First-principles data

compound  space group  case  method  remark  result
monoclinic HfO2  P21/c  La on Hf's site next to interstitial H, charge -2, C1 symmetry, local vibrational mode: the 2nd highest of 3  HSE06 at r²SCAN's lattice  -  harmonic wavenumber for a supercell of 96 lattice sites with single-k-point sampling 1252 cm⁻¹
SiH2Cl2 adsorbed on GaN(10-10) with one OH on each top Ga and one H on each top N  -  coverage 1.01 per nm², intact  r²SCAN+rVV10  at best metastable, as a reacted form is lower in r2SCAN+rVV10  d_min(Si_ads-O_surf) 1.70 Å; minimum H-bond length, surface O-H···Cl (H···acceptor distance) 2.23 Å; largest change in Si-Cl bond length on adsorption 0.332 Å; largest change in Si-H bond length on adsorption -0.009 Å
a-InGaO (In:Ga = 2:1)  -  O atom (bonded to 3 In and 1 Ga; 3.76 Å from the defect) at an O vacancy (charge 0; the missing O was bonded to 4 In; nearest metals In at 1.6 Å, In at 2.2 Å, In at 2.2 Å, In at 2.6 Å and In at 3.6 Å)  HSE06 on r²SCAN geometries  such values missed their lab check; a learned potential made the glass; the sign means little, as η is near 1  NQCC C_Q for ¹⁷O 1.52 MHz
(101)-oriented alpha-cristobalite SiO2 with 4.9 Q3 Si-OH surface sites per nm²  -  band of the O-H stretch of hydrogen-bonded OH bonded to Si (one mode per cell) at the reacting site after the step O-Hf(C5H5)(NMe2)(OH)* + H2O → O-Hf(C5H5)(OH)2* + HNMe2 (earlier: HfCp(NMe2)3 binds at O-H and loses NMe2 as HNMe2, then H2O replaces the grafted group's NMe2 with OH, releasing HNMe2), 1.6 nm² cell  r²SCAN+rVV10  the product may have lower forms  ⟨d⟩ of the stretching bonds 0.983 Å; longitudinal Cartesian force constant between the bonded atoms 40.0 eV/Å²; H-bond contact distance between H and O 1.83 Å
an O vacancy near the interface of amorphous La2O3 on amorphous HfO2  -  5.4 Å into the amorphous HfO2 from interface 1, at a site bonded to 3 Hf, Fermi level at the VBM of amorphous La2O3, against O2 molecules  HSE06  one site in one model; not checked against measurements  E_form(q = 0) 5.95 eV; E_form(q = -2) 14.11 eV
amorphous Ta2O5 with 4.7 OH groups/nm²  -  C atom (in C3H7AlO; bonded to H, O and 2 C) of the adsorbed product of the step O-H* + O-AlMe(OiPr)* → (O)2Al(OiPr)* + CH4 (earlier: AlMe2(OiPr) monomer binds at O-H and loses Me as CH4), coverage 0.79 per nm²  r²SCAN ΔSCF on r²SCAN+rVV10 geometries  not checked against measurements; one small patch, and a learned potential made the glass; the surface is metastable, as it has a lower form; the product may have lower forms  ΔEB(C 1s) relative to C bound to H, O and 2 C in the free Me2Al(OiPr) molecule -0.75 eV; initial-state part of the C 1s shift (relative to C bonded to H, O and 2 C in gaseous AlMe2(OiPr)) 0.15 eV; screening (final-state) part of the C 1s binding-energy shift vs. C bonded to H, O and 2 C in gas-phase dimethylaluminum isopropoxide -0.90 eV
In dangling bond (backed by two As and one O) with added OH near the interface of Al2O3 on In-terminated InAs(001)  -  0.5 Å into the InAs from interface 2, the lower cation-terminated (001) face of InAs against Al2O3  HISS  one site in one model; the site was built around H, so may be tight; a lower structure may be missing; the passivant also bonds to other atoms; not checked against measurements  Eb (positive if bound) relative to an isolated OH radical at fixed charge 0 4.26 eV
uncoated beta-Ga2O3(010)  -  ordered monolayer of the phosphonic acid C12H27O3P (R-PO(OH)2 → RPO3H* + H*, R = dodecyl, H* on a surface anion), 2.91 molecules per nm², 2 per cell  rev-vdW-DF2  this kind of calculation missed its lab check; protons moved, so the layer isn't quite the equation's product; includes a rearrangement of the surface  coating thickness t (highest atom of the surface before coating to highest atom of the monolayer, H ignored) 10.4 Å
InGaZnO4 in the amorphous phase  -  O atom (neighbours Ga at 1.86 Å (which has 4 O), Zn at 2.05 Å (5 O), Zn at 2.06 Å (4 O), In at 2.20 Å (5 O); 2.38 Å from the defect) at an O vacancy with one H 2.7 Å away (charge -1; as H on metal; the missing O was bonded to 1 In and 2 Zn; the metals nearest to the vacant site are Zn at 1.2 Å, Zn at 1.8 Å, In at 2.3 Å, Ga at 2.9 Å and Ga at 2.9 Å)  r2SCAN  not checked against measurements; a learned potential made the glass; metals trap two of the electrons, and in HSE06 such forms are almost never as stable as charge +1; without the cell's charged background, about 0.2 eV higher per unit of positive charge; with the core hole its sign may differ  O 1s XPS binding energy shift (initial-state approximation) referenced to the mean of all O sites in the defect-free film 0.36 eV; initial-state contribution to the O 1s binding energy shift, referenced to the same atom with no defect present -0.30 eV
the reaction Ru(chd)(CO)3* + O* → Ru(cyclo[CH2CHCHCHCHCH])(CO)3* + OH* on Ru(10-15)  -  chd: 1,3-cyclohexadiene  rev-vdW-DF2  the barrier may be far too high, as the path may not begin at the reactant's lowest pose  ZPE correction to the forward barrier -0.15 eV
(001) face of bare monoclinic ZrO2  -  ordered monolayer of the amine C4H11N (R-NH2 → RNH2*, R = butyl), 2.48 molecules per nm², 2 per cell  BEEF-vdW on rev-vdW-DF2 geometries  not checked against measurements; the surface may rebuild to a lower form; includes a rearrangement of the surface  per-molecule reaction energy ΔEr (from the uncoated surface and gaseous reactant, ΔEr < 0 favorable) -1.39 eV
gas-phase reaction Cu(acac)2 + NH2 → Cu(CH3C(O)CHC(CH2)O)(acac) + NH3  -  acac: acetylacetonate  ωB97M-V//ωB97X-D3(BJ)  this method missed its lab check on activation energies  transition-state enthalpy relative to the separated reactants at 298 K for the triplet pathway 27.6 kJ mol⁻¹